DFT results

We ran hybrid DFT (HSE06) on oxygen vacancy (V_O) in the vicinity of the SiO2/Si(111) interface (1.0 Å into the amorphous SiO2 from interface 2, at a site bonded to 2 Si) (remark: one site in one model; one charge is only metastable; not converged with the cell's size; this method missed its lab check) and found that its thermodynamic charge-state transition energy (+2/+1) from the top of the silicon valence band is -0.07 eV, its E_c − E(+2/+1), Si is 1.19 eV, its trap energy E_T − E_V for the +2/+1 transition, with respect to the a-SiO2 valence band is 3.57 eV, its (+2/+1) charge transition level below the CBM of amorphous SiO2 is 3.90 eV, its thermodynamic charge-state transition energy (+2/0) from the top of the silicon valence band is -1.10 eV and its E_c − E(+2/0), Si is 2.23 eV. We ran DFT (r2SCAN) on interstitial F in amorphous In-Ga-Zn-O with an In:Ga:Zn atomic ratio of 2:1:3 (at a site where it rests at charge -1 as a fluoride ion, with F bonded to Zn at 2.13 Å, In at 2.36 Å, In at 2.45 Å, Fermi level at the conduction band minimum, against ½F2) (remark: a learned potential made the glass; not checked against measurements; one site in one model) and found that its formation energy in charge state -1 is -2.69 eV.